Simulation summary

o'-P2O5 (Pnma, orthorhombic) by HSE → theoretical band gap 7.4 eV; vs expt.: P2O5 (amorphous): optical gap = 8.6 eV (UV absorption edge)
triclinic Ca2Cu3Mn3Ti2Tc6O24 (P1, triclinic) by r²SCAN+U → theoretical band gap 0.5 eV
tetragonal V2OTe2 (I4/mmm, tetragonal) by HSE → theoretical band gap 0.0 eV
triclinic SrBiNbO5 (P-1, triclinic) by r²SCAN → theoretical band gap 3.1 eV
cubic ordered Mg0.25Zn0.75Se (P-43m, cubic) by HSE → theoretical band gap 2.6 eV
trigonal ScIn5S4 (P3m1, trigonal) by r²SCAN+rVV10 → theoretical band gap 0.0 eV
BaCuO2 (Cmcm) by r²SCAN+U → theoretical band gap 1.6 eV
orthorhombic Y3AlN4 (Pca21, orthorhombic) by r²SCAN → theoretical band gap 0.7 eV
cubic CaNi3Se4 (Pm-3n, cubic) by r²SCAN → theoretical band gap 0.0 eV
rhombohedral BaTh3ON4 (R3m, rhombohedral) by HSE → theoretical band gap 1.9 eV
Ca2ZrS4 (Cmmm) by HSE → theoretical band gap 2.4 eV
tetragonal FeInTeO6 (P-421m, tetragonal) by HSE → theoretical band gap 3.2 eV
triclinic Ca2Bi2SiO4(PO4)2 (P1, triclinic) by HSE → theoretical band gap 4.5 eV
monoclinic Cs2SnI4Cl2 (C2/m, monoclinic) by HSE → theoretical band gap 1.6 eV
tetragonal Na3(ClO4)(O2) (P-42m, tetragonal) by GW (G0W0 from HSE06) → theoretical band gap 5.2 eV
triclinic Sc2CrMoN5 (P-1, triclinic) by r²SCAN → theoretical band gap 0.9 eV
C9S (C2/m) by r²SCAN+rVV10 → theoretical band gap 0.7 eV
W4Sb2Se11 (P312) by HSE → theoretical band gap 0.8 eV
monoclinic Ga2ReN3 (Cm, monoclinic) by r²SCAN → theoretical band gap 0.0 eV
triclinic GaMoTe2 (P-1, triclinic) by r²SCAN+rVV10 → theoretical band gap 0.0 eV
triclinic Bi3S5 (P1, triclinic) by r²SCAN+rVV10 → theoretical band gap 1.2 eV
monoclinic Cd4O(OH)3Cl3 (C2/m, monoclinic) by HSE → theoretical band gap 1.9 eV
triclinic Cu2CoSbO5 (P-1, triclinic) by r²SCAN+U+rVV10 → theoretical band gap 0.0 eV
triclinic Mg2Sb2O7 (P-1, triclinic) by HSE → theoretical band gap 3.2 eV